{"formula": "CHC adlayer on the Al/Cu-terminated (101) surface of θ-CuAl2", "case": "in-plane cell area 1.41 nm²", "xc": "rev-vdW-DF2", "remark": "not checked against measurements; the surface itself rearranges", "average formation energy per adsorbate with respect to CH4 and H2 gases, 5.7 adsorbates/nm² [eV]": 3.28, "average formation energy per adsorbate with respect to CH4 and H2 gases, 8.5 adsorbates/nm² [eV]": 3.55, "average formation energy per adsorbate with respect to CH4 and H2 gases, 12.8 adsorbates/nm² [eV]": 3.83}
{"formula": "amorphous InZnO_x (In/Zn = 1/5)", "case": "Zn atom (bonded to 4 O; 3.31 Å from the defect) at an O vacancy holding two H (charge 0; as two H on metals; the missing O was bonded to 2 In and 2 Zn; nearest metals Zn at 1.9 Å, In at 2.2 Å, In at 2.5 Å, Zn at 2.7 Å and Zn at 3.6 Å)", "xc": "HSE06 on r2SCAN geometries", "remark": "such values missed their lab check; a learned potential made the glass", "⁶⁷Zn C_Q [MHz]": -19.3}